unsupported 4-cation-layer HfO₂ (110) slab cleaved from the monoclinic P21/c phase, bare surfaces by HSE06 on r2SCAN+rVV10 geometries (remark: this method missed its lab check; the k-mesh can miss a band edge) => ionisation energy (from the bulk band edge, mean of both faces) 6.92 eV
a free-standing (001) film of 6 cation layers cut from monoclinic (P21/c) Hf0.5Zr0.5O2, Hf and Zr in alternate planes, with 1 × (O replaced by NH) on each face per 27 Å² cell by HSE06 on r2SCAN+rVV10 geometries (remark: this method missed its lab check; sensitive to the arrangement of H; the k-mesh can miss a band edge) => ionisation energy (from the bulk band edge, face with the higher vacuum level) 7.45 eV, ionisation energy (from the bulk band edge, face with the lower vacuum level) 7.32 eV
a free-standing (100) film of 6 cation layers cut from polar orthorhombic (Pca21) ZrO2, polar axis c, with 1 NH3 taken up on each face per 26 Å² cell by one-shot HSE06 on r2SCAN+rVV10 orbitals and geometries (remark: not checked against measurements; sensitive to the arrangement of H; the k-mesh can miss a band edge) => ionisation energy (mean of both faces) 6.69 eV, electron affinity (mean of both faces) 1.74 eV, calculated band gap (counting any surface states) 4.9 eV
(112̄0) slab in vacuum with 10 cation layers cleaved from bulk wurtzite GaN (space group P6_3mc), H₂O uptake: 4 per 29 Å² per face by one-shot HSE06 on r2SCAN+rVV10 orbitals and geometries (remark: this method missed its lab check; some molecules are loosely bound and turn easily; sensitive to the arrangement of H; the k-mesh can miss a band edge) => ionisation energy (from the bulk band edge, mean of both faces) 6.00 eV